Simulation summary

* cubic perovskite F3KNi in Pm-3m, -1.2% axial strain in the [110] direction: mBJ (remark: doubtful) electron effective mass 3.02 m_e
* Zr3Si3N8 in R3: PBEsol hole mass (harmonic mean over directions) 1.895 m_e
* Ba3O2S in I4/mmm: RPBE+D3 (remark: doubtful: it includes the strain energy of another functional's geometry) formation energy -2.17 eV/atom
* AlInGa2O6 in P-3m1, +1.5% biaxial strain in the (10-10) plane: PBE electron effective mass 0.23 m_e